triclinic MnNaO3Sb (P-1, No. 2) by r2SCAN+U => volume 16.6 Å³/atom
rhombohedral ArNi2O4 (R-3m, No. 166) by r2SCAN+rVV10 => volume 14.4 Å³/atom
rhombohedral Ba2MnO6Re (R-3m, No. 166) by r²SCAN => volume 13.9 Å³/atom
NdB6 (Pm-3m) by PBE => bulk modulus 175 GPa; vs measured: bulk modulus = 205 GPa (200 K, from elastic constants)